{"formula": "amorphous InGaZnO₄ with a low mass density of 5.24 g cm⁻³", "case": "O atom (bonded to 2 In and 1 Zn; to 3 In and 1 Zn without the defect; 2.35 Å from the defect) at an O vacancy (charge +2; the missing O was bonded to 2 In and 2 Zn; nearest metals In at 2.0 Å, Zn at 2.2 Å, Zn at 2.3 Å, Ga at 3.4 Å and Ga at 3.8 Å)", "xc": "r²SCAN", "remark": "not checked against measurements; a learned potential made the glass; includes a lasting rearrangement of the glass; without the cell's charged background, about 0.2 eV higher per unit of positive charge; with the core hole its sign may differ", "initial-state O 1s binding-energy shift (relative to its element's mean in the defect-free film) [eV]": 0.51, "initial-state O 1s binding-energy shift (relative to the same atom without the defect) [eV]": 0.67}